Calculations on an N atom (bonded to 2 H and N, and to Al of the surface) of intact adsorbed N2H4 on Al(111) (clean surface) (coverage 0.91 per nm²) with r2SCAN+rVV10 yield a d_N-H of 1.02 Å, a bond length d(N-N) of 1.46 Å, a N–Al bond length to the surface of 2.09 Å and a vertical offset Δz from the highest non-H atom of the pre-adsorption surface of 2.4 Å.
Calculations on a recoiling Se atom in WSe2 (tungsten(IV) selenide) (2H polytype, bonded to 3 W, 150-atom cell at 0 K, at r2SCAN+rVV10's lattice, kicked along [0.8 -1 0.2 -0.14], 60° from pointing at a bonded neighbour, on a line that passes 1.5 Å from the Se atom 3.0 Å ahead, one trajectory after a recoil of 15.7 eV) with r2SCAN meta-GGA (remark: not checked against measurements) yield a stored energy of the relaxed damage of 6.76 eV.
Calculations on Zn on Si's site at the Frank partial of interstitial type in cubic Si (elemental silicon) (Fd-3m) (Burgers vector 1/3⟨111⟩, line along ⟨110⟩, fault plane (111), core structure: 5/7 ring, with every atom fourfold, one defect per 15.4 Å of line) with r2SCAN meta-GGA (remark: this method missed its lab check) yield a binding energy to the dislocation (positive = attractive) for a mid-gap Fermi level, charge state 0 at the core and -1 in the bulk of 1.87 eV and an Eb to the dislocation (q = 0, Eb > 0 attractive) of 2.09 eV.
With ωB97M-V//ωB97X-D3(BJ), we obtain for the reactant complex of the gas-phase oxygen transfer NbHCp2 + N2O → NbH(O)Cp2 + N2 (triplet) (remark: not checked against measurements) an enthalpy relative to the separated reactants at 298 K of -39.0 kJ/mol.
With RPBE, we obtain for S diffusion along the coincidence interface of Cu(111) with Al-terminated α-Al2O3(0001) (matched at 13:4 surface cells, rotated by 13.9°, Al2O3 strained by -4.2% and -4.2%) (remark: the same calculation in r2SCAN missed its lab check; an idealized interface; metastable, as the host can rebuild around the defect; the cell's two interfaces act on each other across the thin layer) a relative energy of the S interstitial or interstitialcy, referenced to the most stable S state there of 0.58 eV.
Calculations on Ta diffusion along the coincidence interface of Ru(0001) with N-terminated TiN(111) (matched at 16:13 surface cells, rotated by 13.9°, TiN strained by 0.3% and 0.3%) with RPBE (remark: the same calculation in r2SCAN missed its lab check; an idealized interface) yield a segregation energy relative to the most stable site in bulk Ru (negative = favourable) of -1.72 eV.
With LAK on r2SCAN geometries, we obtain for BAs (F-43m) with 3.12% of the As atoms replaced by Te (1.1×10²¹ cm⁻³) (periodic array of neutral dopants, at the undoped r2SCAN lattice, no spin-orbit coupling) (remark: not checked against measurements) a height of the Fermi level above the conduction band bottom for rigid-band doping of the pure crystal to the same free-electron density of 0.292 eV and a N(EF) of the undoped host with rigid bands filled to the same electron concentration of 6.6e+21 per eV per cm³.
Calculations on gaseous S(OiPr)2 (name: diisopropoxosulfur) with ωB97M-V without VV10//ωB97X-D3(BJ) (remark: not checked against measurements) yield a rotationally averaged electronic polarisability in the static limit of 16.0 Å3.
Calculations on the Si(OH)3-NHSi(OH)3 + NH4⁺/HF2⁻ reaction in water (Si–N cleavage, silicon nitride cluster model) (3 further explicit waters, etchant at 1 mol/L, its parts already together, associative path) with LC-ωPBE-D3(BJ)/SMD//B3LYP-D4 (remark: this method missed its lab check; the change with temperature is unreliable; ωB97M-V's Si-N barriers are far below those from measured etch rates) yield a log10 of the Eyring rate constant per bond (s⁻¹) at 80 °C and 1 M preassociated etchant of 3.5.
With PBEsol on r2SCAN geometries, we obtain for bismuth diffusion by exchange with a vacancy in orthorhombic ZrSi2 (zirconium disilicide) (Cmcm) (on Si's site, paired with a vacancy of Si, axes c < a < b) (remark: not checked against measurements) an Eb(solute–vacancy), with Eb > 0 for attraction of 0.44 eV.
With r2SCAN+rVV10, we obtain for a C atom (bonded to N and 2 C; C-N 1.35 Å, C-C 1.40 to 1.41 Å) of intact adsorbed benzotriazole on hydroxylated anatase TiO2 (001) facet with 4.7 singly coordinated OH groups per nm² (coverage 0.78 per nm²) (remark: the real surface's full reconstruction is left out) a vertical offset Δz from the highest non-H atom of the pre-adsorption surface of 1.8 Å.
With r2SCAN meta-GGA, we obtain for the strontium-silicon pair (Sr_{La}–Si_{La}) in hexagonal lanthanum sesquioxide (P-3m1) (charge 0, atom: Si with 4 O at 1.65 to 1.67 Å, part of the defect) a QTAIM atomic charge of Si in the ground state of 3.15 e.
With r2SCAN+rVV10, we obtain for the etch step (*Ge)2(*GeH)Ge• + SF4(g) → (*Ge)2(*GeH)GeF + SF3(g) (the dangling bond taking F from SF4) on (2×1)-reconstructed Ge(100) surface with each dimer atom capped by a single H (1.28 nm² cell) a change in outward dipole moment per cell from the initial surface to the transition state of -0.44 e Å, a TS Hirshfeld charge (reacting Ge atom) of 0.10 e, a TS Hirshfeld charge (reacting S atom) of 0.41 e and a TS Hirshfeld charge (reacting F atom) of -0.19 e.
With r2SCAN meta-GGA, we obtain for GaN (F-43m) (in tension along [111], other stresses relaxed) an interatomic distance of the most elongated Ga-N neighbor pair at 0% strain in tension of 1.950 Å, an interatomic distance of the most elongated Ga-N neighbor pair at 1% strain in tension of 1.962 Å, an interatomic distance of the most elongated Ga-N neighbor pair at 2.5% strain in tension of 1.980 Å, an interatomic distance of the most elongated Ga-N neighbor pair at 5% strain in tension of 2.015 Å, an interatomic distance of the most elongated Ga-N neighbor pair at 7.5% strain in tension of 2.059 Å and an interatomic distance of the most elongated Ga-N neighbor pair at 10% strain in tension of 2.112 Å.
With r2SCAN meta-GGA, we obtain for Ni impurity at the hcp Ru (11-21)[1-100] symmetric tilt GB (substituting for Ru, 2.39 solute atoms per nm²) a minimum Ni-Ru internuclear distance of 2.50 Å, a net Bader charge of the Ni solute atom of 0.03 e and a grain boundary expansion relative to the clean boundary, measured along the boundary normal of -0.04 Å.
Calculations on the reaction Ir(C2H4)(Cp)* → Ir(Cp)* + C2H4* on Ir(100) with RPBE//rev-vdW-DF2 (remark: an adsorbate's ring lies on the surface, and has nearly left its metal; close to its periodic image, so may depend on the cell's size) yield a forward activation barrier from the adsorbed reactant of 1.36 eV.
Calculations on an In atom (bonded to 5 O; to 6 O without the defect; 2.40 Å from the defect) at an O vacancy (charge 0; the missing O was bonded to 1 In, 1 Ga and 2 Zn; nearest metals Ga at 1.5 Å, Zn at 1.7 Å, Zn at 2.1 Å, In at 2.4 Å and Zn at 3.4 Å) in amorphous mixed oxide of indium, gallium and zinc in the atomic proportions 4:2:3 with r2SCAN meta-GGA (remark: not checked against measurements; a learned potential made the glass; with the core hole its sign may differ) yield an initial-state In 1s core-level binding energy shift relative to the In average in the defect-free film of 0.23 eV and a defect-induced initial-state shift in the In 1s binding energy of the same atom of 0.30 eV.
With HSE06-D3(BJ)//r2SCAN+rVV10, we obtain for the reaction O-H* + Al(acac)3 → O-Al(acac)2* + Hacac (first ligand exchange) on hydroxylated α-Al2O3 (0001) with a bridging OH density of 15.3 nm⁻² (1.37 nm² cell) a theoretical E_LUMO − E_HOMO of the thin slab before the step (surface states counted) of 5.60 eV, a vacuum-aligned highest occupied eigenvalue of the initial slab of -6.36 eV and a vacuum-referenced LUMO level of the slab prior to the reaction of -0.76 eV.
With HSE06+D3(BJ)//r2SCAN+rVV10, we obtain for monolayer h-BN under 1.5% of biaxial tension (remark: a thin slab's edges, which may be those of its other face) a valence band maximum relative to the vacuum level of -6.63 eV and a conduction band minimum relative to the vacuum level of -0.92 eV.
Calculations on gaseous NiH(dmamp)⁻ (doublet, anion of: (1-dimethylamino-2-methyl-2-propoxo)hydridonickel) with ωB97X-D3(BJ) yield a Hirshfeld charge q(Ni) of -0.19 e, a Hirshfeld charge q of the H atom bonded only to the central Ni of -0.27 e, a Hirshfeld charge on the 1-dimethylamino-2-methyl-2-propoxo ligand of -0.54 e, a net Hirshfeld spin population at the Ni site of 0.97, a Hirshfeld spin population on the terminal H atom bonded to the central Ni of -0.01 and a Hirshfeld spin population on the 1-dimethylamino-2-methyl-2-propoxo ligand of 0.04.
Calculations on the F-43m InSb host with sulfur incorporated at 6.25% of the antimony lattice positions (9.0×10²⁰ cm⁻³) (periodic array of neutral dopants, at the undoped r2SCAN+rVV10 lattice, no spin-orbit coupling) with r2SCAN meta-GGA (remark: the same calculation in HSE06 missed its lab check) yield a BM shift (undoped host, RBA, same electron density n) of 1.156 eV, an electron optical mass (pristine host, rigid-band model, same carrier concentration) of 0.205 m0 and an unscreened intraband plasma energy ħω_p of the dopant-free host with the Fermi level rigidly shifted to the same electron density of 2.46 eV.
Calculations on the reaction In(CH3)3(g) → In(CH3)2* + CH3* (dissociative adsorption; In(CH3)2 goes to the P atom and CH3 to the In atom) at two bonded surface atoms (bare In and bare P) on InP(110) (clean surface) (1.47 nm² cell) with transition-state theory on rev-vdW-DF2//r2SCAN+rVV10 (remark: r2SCAN+rVV10 missed its lab check on barriers; a barrierless path may exist; a lower path may exist; other bonds change too) yield a log_10 r for barrier crossing from the gas phase (r in s⁻¹ per unoccupied site, p = 1 Torr, T = 550 °C) of 4.3 and a log_10 r for barrier crossing from the gas phase (r in s⁻¹ per unoccupied site, p = 1 Torr, T = 700 °C) of 3.8.
With r2SCAN meta-GGA, we obtain for fluorine at the coincidence-lattice interface of copper (111) with the titanium-terminated (111) face of TiN (substituting on the most open Cu site, one solute atom per 0.66 nm², matched at 4:3 surface cells, rotated by 30°, TiN strained by -2.4% and -2.4%) (remark: not checked against measurements; an idealized interface, with no sites tried inside the TiN; the solute relaxes over 1 Å off that site) a segregation energy ΔE_seg from a bulk Cu substitutional site (negative if bound) of -1.63 eV.
Calculations on the sulfur-barium pair (S_{O}–Ba_{Hf}) in m-hafnium(IV) oxide (charge +1, spin 1/2, on the O site with 3 Hf at a mean 2.08 Å, about C1 symmetry, nucleus: O with 1 S at 2.02 Å and 3 Hf at 2.14 to 2.22 Å, 2.02 Å from the atom with the most spin) with DD-PBE0 on HSE06 geometries (remark: this charge is never the stable one) yield an isotropic hyperfine parameter a for ¹⁷O of -39.0 MHz, an electron–nuclear dipolar coupling constant T for ¹⁷O (A∥ = A_iso + 2T) of -29.9 MHz, a ¹⁷O NQCC of -3.92 MHz and a local spin population from Voronoi analysis of 0.178 electrons.